DFT results

trigonal Bi₆Se₅Te (P3m1), (0001) biaxial strain, ε = -1% / PBE+D3(BJ) / volume 29.6 Å³ per atom
GaAlB2N4 (P3m1) / rev-vdW-DF2 / volume 8.4 Å³ per atom